First-principles data

Formula, Space group, System, Functional, Result, expt.
Ta2HgBr6, No. 12, -, HSE06+D3(BJ), calculated band gap 0.00 eV, -
cubic perovskite barium titanate, -, at 12 GPa, DFT (PBEsol), conduction-band effective mass 0.52 m_e, "BaTiO3 (phase not stated) at ambient pressure: electron mass = 10 m_e (smallest effective mass, slightly oxygen-deficient)"